{"compound": "bare Mo(110) vs. β-Si3N4(0001) (6.0 nm⁻² OH, 6.0 nm⁻² NH)", "system": "initial uptake of MoCl5 after the inhibitor pyridine (100 Pa; a layer with a one-molecule gap in each cell wherever it stays), precursor partial pressure 10 Pa", "method": "transition-state theory on r²SCAN+rVV10 (no better than guessing on published processes)", "remark": "this method missed its lab check on sticking probabilities; first steps on ideal surfaces, not a film's selectivity; the slab has a lower form; this approach missed its lab check on selectivity; uptake on Mo(110) may be too high; uptake on hydroxylated Si3N4 may be too high", "log₁₀ of the uptake selectivity ratio, Mo(110) over hydroxylated Si3N4, at 400 °C": 4.8, "log₁₀ of the uptake selectivity ratio, Mo(110) over hydroxylated Si3N4, at 550 °C": 4.6}